Compound; Case; Method; Remark; Result
gaseous MoCl3Br2; name: dibromotrichloromolybdenum; CCSD(T)//ωB97X-D3(BJ); "not checked against measurements; a ground state's spin is unsure"; adiabatic ionisation potential (AIP) 8.97 eV
gaseous Si(iPr)2; name: diisopropylsilicon; ωB97M-V//ωB97X-D3(BJ); not checked against measurements; adiabatic ionisation potential (AIP) 7.33 eV
gaseous CF3CH2CHF2; name: 1,1,1,3,3-pentafluoropropane; ωB97M-V//ωB97X-D3(BJ); the ion is at best metastable; adiabatic ionisation potential (AIP) 11.97 eV
gaseous SiH3Br; name: bromosilane; r²SCAN-D4//ωB97X-D3(BJ); -; adiabatic ionisation potential (AIP) 10.47 eV
gaseous FeI2(CO)4; name: tetracarbonyldiiodoiron; B2GP-PLYP-D3(BJ)//ωB97X-D3(BJ); not checked against measurements; "adiabatic ionization energy (rearranged cation) 8.17 eV; adiabatic electron affinity 2.66 eV"
gaseous RuO2(OH); name: hydroxodioxoruthenium; r²SCAN-D4//ωB97X-D3(BJ); not checked against measurements; "adiabatic ionisation potential (AIP) 9.86 eV; vertical electron affinity (VEA) 2.10 eV; adiabatic electron affinity 2.53 eV; vertical detachment energy of the anion 2.67 eV"
gaseous TaCl4(AsH3); name: (arsine)tetrachlorotantalum; ωB97M-V//ωB97X-D3(BJ); not checked against measurements; adiabatic ionisation potential (AIP) 6.96 eV
gaseous SiCl2(acac); name: (acetylacetonato)dichlorosilicon; ωB97M-V//ωB97X-D3(BJ); not checked against measurements; adiabatic ionisation potential (AIP) 6.00 eV
gaseous GeCl3(OiPr); name: trichloro(isopropoxy)germane; ωB97M-V//ωB97X-D3(BJ); "not checked against measurements; the ion is at best metastable"; adiabatic ionisation potential (AIP) 9.85 eV
gaseous Sn(NCO)3; name: tris(isocyanato)tin; ωB97M-V//ωB97X-D3(BJ); not checked against measurements; adiabatic ionisation potential (AIP) 8.55 eV
gaseous FeI2; name: iron diiodide; B2GP-PLYP-D3(BJ)//ωB97X-D3(BJ); "not checked against measurements; a ground state's spin is unsure"; adiabatic ionisation potential (AIP) 9.16 eV
gaseous CrF5; name: chromium pentafluoride; ωB97M-V//ωB97X-D3(BJ); "not checked against measurements; a ground state's spin is unsure; spin-contaminated"; ionization energy (adiabatic, cation in loosely held pieces) 13.04 eV
gaseous MoCl(CO)4; name: tetracarbonylchloromolybdenum; ωB97M-V//ωB97X-D3(BJ); "not checked against measurements; a ground state's spin is unsure"; adiabatic ionisation potential (AIP) 7.94 eV
gaseous CuClBr; name: bromochlorocopper; B2GP-PLYP-D3(BJ)//ωB97X-D3(BJ); not checked against measurements; adiabatic ionization energy (rearranged cation) 9.41 eV
gaseous SnCl3(NiPr2); name: trichloro(diisopropylamido)tin; r²SCAN-D4//ωB97X-D3(BJ); "not checked against measurements; the ion is at best metastable"; adiabatic ionisation potential (AIP) 7.69 eV
gaseous CrCl2; name: chromium dichloride; r²SCAN-D4//ωB97X-D3(BJ); not checked against measurements; "adiabatic ionisation potential (AIP) 9.33 eV; vertical electron affinity (VEA) 2.21 eV; adiabatic electron affinity 2.55 eV"
gaseous NiF3; name: nickel trifluoride; ωB97M-V//ωB97X-D3(BJ); "not checked against measurements; a ground state's spin is unsure"; adiabatic ionisation potential (AIP) 13.60 eV
gaseous ZrF2Cl2; name: dichlorodifluorozirconium; PBE0-D3(BJ)//ωB97X-D3(BJ); not checked against measurements; "adiabatic ionisation potential (AIP) 11.23 eV; vertical electron affinity (VEA) 0.34 eV; adiabatic electron affinity 1.14 eV; vertical detachment energy of the anion 2.15 eV"
gaseous CoCl2(C2H4); name: dichloro(ethylene)cobalt; PBE0-D3(BJ)//ωB97X-D3(BJ); "not checked against measurements; a ground state's spin is unsure"; adiabatic ionisation potential (AIP) 9.21 eV
gaseous Fe(CO)3(OH2); name: aquatricarbonyliron; PBE0-D3(BJ)//ωB97X-D3(BJ); "not checked against measurements; a ground state's spin is unsure"; adiabatic ionisation potential (AIP) 6.51 eV
gaseous TiCl; name: titanium monochloride; PBE0-D3(BJ)//ωB97X-D3(BJ); not checked against measurements; "adiabatic ionisation potential (AIP) 7.06 eV; vertical electron affinity (VEA) 0.94 eV; adiabatic electron affinity 0.98 eV; vertical detachment energy of the anion 1.05 eV"
gaseous WF2Cl; name: chlorodifluorotungsten; PBE0-D3(BJ)//ωB97X-D3(BJ); "not checked against measurements; a ground state's spin is unsure"; adiabatic ionisation potential (AIP) 8.39 eV
gaseous OF2; name: oxygen difluoride; PBE0-D3(BJ)//ωB97X-D3(BJ); -; adiabatic ionisation potential (AIP) 12.80 eV
gaseous CoHF; name: fluorohydridocobalt; ωB97M-V//ωB97X-D3(BJ); "not checked against measurements; spin-contaminated"; adiabatic ionisation potential (AIP) 10.51 eV
gaseous CH3C(OH)CHCO; -; ωB97M-V//ωB97X-D3(BJ); not checked against measurements; adiabatic ionisation potential (AIP) 6.17 eV
gaseous CrO2Et; name: ethyldioxochromium; ωB97M-V//ωB97X-D3(BJ); not checked against measurements; adiabatic ionisation potential (AIP) 9.15 eV
gaseous iPr; name: isopropyl radical; PBE0-D3(BJ)//ωB97X-D3(BJ); -; adiabatic ionisation potential (AIP) 7.37 eV
gaseous Ba(OH)2; name: dihydroxobarium; B2GP-PLYP-D3(BJ)//ωB97X-D3(BJ); not checked against measurements; "adiabatic ionisation potential (AIP) 8.16 eV; vertical electron affinity (VEA) 0.24 eV; adiabatic electron affinity 0.32 eV; vertical detachment energy of the anion 0.34 eV"
gaseous Ru(NH2)3; name: triamidoruthenium; CCSD(T)//ωB97X-D3(BJ); "not checked against measurements; a ground state's spin is unsure"; adiabatic ionisation potential (AIP) 7.41 eV
gaseous GeHI3; name: triiodogermane; r²SCAN-D4//ωB97X-D3(BJ); not checked against measurements; "adiabatic ionization energy (rearranged cation) 9.01 eV; adiabatic electron affinity 2.32 eV"
gaseous (CH3)2CHNCHNC(CH3)2; -; ωB97M-V//ωB97X-D3(BJ); not checked against measurements; adiabatic ionisation potential (AIP) 8.08 eV
gaseous BF2(NHMe2); name: (dimethylamine)difluoroboron; ωB97M-V//ωB97X-D3(BJ); not checked against measurements; adiabatic ionisation potential (AIP) 4.81 eV